Calculated properties

Crystal & Symmetry & Case & Theory & Remark & Result \\
\hline
m-ZrO$_2$ & - & interstitial Co atom ($\mathrm{Co_{i}}$) & r2SCAN with HSE06 band edges & a lower state may be missing; less sure for a partly filled d or f shell; the host's gap may be too narrow & trap level E$_t$ − E$_v$ (0/-1) 4.42 eV; trap depth E$_c$ − E$_t$ (0/-1) 0.79 eV \\
quartz (SiO$_2$) & P3$_2$21 & substitutional Br on the O site ($\mathrm{Br_{O}}$) & r2SCAN with HSE06 band edges & a charge may not be stable; the host's gap may be too narrow; the carriers probably lie mostly on the host's atoms; this method missed its lab check & trap level E$_t$ − E$_v$ (+1/0) 5.41 eV; trap depth E$_c$ − E$_t$ (+1/0) 2.38 eV; trap level E$_t$ − E$_v$ (0/-1) 5.48 eV; trap depth E$_c$ − E$_t$ (0/-1) 2.31 eV \\
zinc-blende AlAs & F-43m & C on As's site next to interstitial H, in its lowest form at each charge & r2SCAN meta-GGA & not checked against measurements & trap level E$_t$ − E$_v$ (0/-2) 1.39 eV; pressure coefficient of the (0/-2) charge transition level with respect to the valence band edge -34 meV/GPa; d[E$_C$ − ε(0/-2)]/dP 14 meV/GPa \\
zinc blende Si$_{0.5}$Ge$_{0.5}$ & - & Si vacancy ($\mathrm{V_{Si}}$), alloy with ordered site occupancy, spin-only moment 2 μ_B at charge state 0, 3 μ_B at charge state -1, higher-energy metastable configuration at charge state 0 & HISS & the spin is unsure; this method missed its lab check & trap level E$_t$ − E$_v$ (0/-1) 0.53 eV; trap depth E$_c$ − E$_t$ (0/-1) 0.82 eV \\
4H-SiC & P63mc & interstitial Ta & DD-RSH-CAM & a lower state may be missing; spin-orbit coupling matters here, and is left out; less sure for a partly filled d or f shell; a charge may not be stable; an unsure finite-size correction; this method missed its lab check & trap level E$_t$ − E$_v$ (+5/+4) 0.08 eV; trap depth E$_c$ − E$_t$ (+5/+4) 3.25 eV \\
beta-Si3N4 & P63/m & Ta on Si's site, net spin 0 μB at charge -1 and 1 μB at charge -2 & DD-r2SCAN & the spin is unsure & trap level E$_t$ − E$_v$ (-1/-2) 5.70 eV; trap depth E$_c$ − E$_t$ (-1/-2) 1.25 eV \\
2H-WSe$_2$ & P6$_3$/mmc & substitutional C on the W site ($\mathrm{C_{W}}$) & DD-RSH-CAM & - & trap level E$_t$ − E$_v$ (0/-1) 0.66 eV; trap depth E$_c$ − E$_t$ (0/-1) 0.85 eV \\
intralayer interstitial Pd in free-standing monolayer MoS$_2$ (2H phase) & - & - & HSE06 hybrid DFT & the same atoms are lower as another defect; such values missed their lab check & trap level E$_t$ − E$_v$ (0/-1) 1.92 eV; trap depth E$_c$ − E$_t$ (0/-1) 0.30 eV; ε(0/-1) − E$_{vac}$ -4.46 eV \\